{"compound": "amorphous Si3N4 with 4.3 F and 4.3 NH per nm²", "system": "etch step (*N)SiF3 + H2O(g) → *NH + SiF3(OH)(g) (H2O breaking the last Si-N back bond; once the site has reacted with 2 HF), at the Si that starts bonded to F at 1.57, F at 1.57, F at 1.58 and N at 1.68 Å, whose 1.68 Å bond breaks, 1.16 nm² cell", "method": "r2SCAN+rVV10", "remark": "not checked against measurements; one patch of a glass that a learned potential made; one site of one small amorphous model; the reference surface relaxed to a lower form; the surface is metastable, as it has a lower form", "adsorption energy ΔE_ads of the unreacted species (more negative = more strongly bound) [eV]": -0.69, "reaction energy from separated reactants to separated products at the most favorable site found [eV]": -0.07}
{"compound": "Hf0.5Zr0.5O2 + 9.38 at.% Ca (cation basis), orthorhombic Pbca, antipolar, with 4.69% of O sites empty to balance the dopant charge", "system": "stress-free, one quasi-random Zr15Hf14Ca3O61 cell", "method": "LDA", "remark": "not checked against measurements", "min(apc, bpc, cpc) [Å]": 5.022, "length of the middle pseudocubic axis [Å]": 5.080, "longest pseudocubic lattice constant [Å]": 5.144}